First-principles data

compound; system; functional; remark; A_iso(²⁵Mg) [MHz]; b(²⁵Mg) = (A∥ − a)/2 [MHz]
periclase (magnesium oxide); complex formed by oxygen-site nitrogen and magnesium-site sodium (NO–NaMg), charge 0, spin 1, about C2v symmetry, nucleus: Mg with 5 O at 2.02 to 2.12 Å and 1 N at 2.22 Å, 2.22 Å from the atom with the most spin, mean of 4 alike; DD-PBE0 on HSE06 geometries; the isotropic part lacks core polarization; 1.62; -0.52